Task: estimate the DFT-r2SCAN result for Mg at the Σ3 (111)[1$\bar{1}$0] symmetric tilt grain boundary in bcc Mo (1.45 solute atoms per nm²) (remark: this method missed its lab check).
Answer: impurity segregation energy at its preferred segregation site, relative to its preferred site in bulk molybdenum (negative if bound) -0.64 eV